Computed values

| crystal | space group | functional | result |
|---|---|---|---|
| LaBi2O4Cl | #123 | r²SCAN+rVV10 | lowest optical phonon frequency 53 1/cm; highest zone-centre vibrational frequency including the LO shift 530 1/cm; total width of the hyperbolic bands 238 1/cm |
| KF3 | #140 | r²SCAN+rVV10 | lowest optical phonon frequency 64 1/cm; highest zone-centre vibrational frequency including the LO shift 613 1/cm; total width of the hyperbolic bands 184 1/cm |
| KNaCl2 | #141 | r²SCAN+rVV10 | lowest optical phonon frequency 62 1/cm; highest zone-centre vibrational frequency including the LO shift 261 1/cm; vibrational frequency of sodium moving in phase with its own copies 136 1/cm |
| KTlCl4 | #88 | r²SCAN+rVV10 | lowest optical phonon frequency 34 1/cm; highest zone-centre vibrational frequency including the LO shift 300 1/cm; total width of the hyperbolic bands 67 1/cm; lowest IR-active phonon frequency 45 1/cm |
| Li4SeBr2 | #160 | r²SCAN+D4 | lowest optical phonon frequency 29 1/cm; highest zone-centre vibrational frequency including the LO shift 415 1/cm; total width of the hyperbolic bands 177 1/cm; lowest IR-active phonon frequency 29 1/cm |
| NbOI2Cl | #5 | r²SCAN+rVV10 | lowest optical phonon frequency 34 1/cm; highest zone-centre vibrational frequency including the LO shift 729 1/cm; total width of the hyperbolic bands 291 1/cm; lowest IR-active phonon frequency 86 1/cm |
| cubic CsSnBr3 | #221 | r²SCAN+rVV10 | lowest optical phonon frequency 28 1/cm; highest zone-centre vibrational frequency including the LO shift 162 1/cm; vibrational frequency of cesium moving in phase with its own copies 28 1/cm |
| Tl2TeBr6 | #128 | r²SCAN+rVV10 | lowest optical phonon frequency -15 1/cm; highest zone-centre vibrational frequency including the LO shift 217 1/cm |
| HfO(C4O4) | #83 | r²SCAN+rVV10 | lowest optical phonon frequency 79 1/cm; highest zone-centre vibrational frequency including the LO shift 1878 1/cm; total width of the hyperbolic bands 511 1/cm; lowest IR-active phonon frequency 79 1/cm |
| RbCdSbTe3 | #36 | r²SCAN+rVV10 | lowest optical phonon frequency -20 1/cm; highest zone-centre vibrational frequency including the LO shift 170 1/cm |
| NaBeBr3 | #15 | r²SCAN+rVV10 | lowest optical phonon frequency 36 1/cm; highest zone-centre vibrational frequency including the LO shift 576 1/cm; total width of the hyperbolic bands 225 1/cm; lowest IR-active phonon frequency 42 1/cm |
| Nb2B2O7(C2O4) | #8 | r²SCAN+rVV10 | lowest optical phonon frequency 55 1/cm; highest zone-centre vibrational frequency including the LO shift 1779 1/cm; total width of the hyperbolic bands 737 1/cm; lowest IR-active phonon frequency 172 1/cm |
| ZrO(C4O4) | #83 | r²SCAN+rVV10 | lowest optical phonon frequency -64 1/cm; highest zone-centre vibrational frequency including the LO shift 1872 1/cm |
| KVO3 | #99 | r²SCAN+rVV10 | lowest optical phonon frequency -284 1/cm; highest zone-centre vibrational frequency including the LO shift 1002 1/cm |
| Cs3LaI4Br2 | #81 | r²SCAN+rVV10 | lowest optical phonon frequency 21 1/cm; highest vibrational frequency 171 1/cm |
| KVMoO6 | Cm | r²SCAN+rVV10 | lowest optical phonon frequency 89 1/cm; highest zone-centre vibrational frequency including the LO shift 1021 1/cm; total width of the hyperbolic bands 626 1/cm |